First-principles data

Calculations on an H atom (neighbours Ga at 1.66 Å (which has 4 O), In at 2.10 Å (5 O); nearest O at 2.65 and 2.70 Å) at an O vacancy holding two H (charge +2; as one H on metal and a hydroxyl; the missing O was bonded to 3 In and 1 Ga; nearest metals Ga at 1.8 Å, In at 2.2 Å, In at 2.5 Å, In at 2.8 Å and In at 3.6 Å) in amorphous multicomponent oxide with In, Ga and Zn cations in a mole ratio of 10:1:1 with r2SCAN (remark: such values missed their lab check, which had only other elements; a learned potential made the glass; includes a lasting rearrangement of the glass) yield a C_Q (e²qQ/h) of ²H of 0.065 MHz and an EFG tensor asymmetry of 0.12.

With r2SCAN, we obtain for an H atom (neighbours Ga at 1.76 Å (which has 5 O), In at 1.88 Å (4 O); nearest O at 2.47 and 2.50 Å) at interstitial H (charge -1; as H on metal; nearest metals Ga at 1.8 Å, In at 1.9 Å, Zn at 3.0 Å, In at 3.4 Å and In at 3.4 Å) in amorphous multicomponent oxide with In, Ga and Zn cations in a mole ratio of 3:1:1 (remark: such values missed their lab check, which had only other elements; a learned potential made the glass; usually not the lowest form at this charge) a C_Q (e²qQ/h) of ²H of 0.061 MHz and an EFG tensor asymmetry of 0.23.

Calculations on an H atom (neighbours Zn at 1.75 Å (which has 3 O), In at 1.91 Å (5 O); nearest O at 2.40 and 2.52 Å) at an O vacancy holding two H (charge 0; as two H on metals; the missing O was bonded to 1 Ga and 3 Zn; nearest metals Ga at 1.6 Å, Zn at 2.1 Å, Zn at 2.2 Å, Zn at 2.7 Å and Zn at 3.4 Å) in amorphous multicomponent oxide with In, Ga and Zn cations in a mole ratio of 1:3:6 with r2SCAN (remark: such values missed their lab check, which had only other elements; a learned potential made the glass; the sign means little, as η is near 1) yield a C_Q (e²qQ/h) of ²H of -0.032 MHz and an EFG tensor asymmetry of 0.99.

Calculations on an H atom (of a hydroxyl; nearest O at 0.981 and 2.00 Å; its O has Ga at 1.88 Å (which has 4 O), Ga at 1.92 Å (5 O)) at interstitial H (charge +1; as a hydroxyl; nearest metals Ga at 2.4 Å, Ga at 2.6 Å, Ga at 2.8 Å, In at 3.1 Å and Zn at 3.1 Å) in amorphous In-Ga-Zn oxide (In:Ga:Zn = 2:1:1) with LAK on r²SCAN geometries (remark: such values missed their lab check, which had only other elements; a learned potential made the glass) yield a C_Q (e²qQ/h) of ²H of 0.245 MHz and an EFG tensor asymmetry of 0.09.